Simulation summary

crystal, symmetry, theory, remark, enthalpy of mixing ΔH_mix from the Pnma end members CsPbBr3 and CsPbCl3 [meV atom⁻¹]
CsPbBrCl2, Pmn21, GGA-PBE, doubtful: it includes the strain energy of another functional's geometry, 1.400
ordered CsPbBr0.25Cl2.75, Pm, r2SCAN0, doubtful: it includes the strain energy of another functional's geometry, 0.710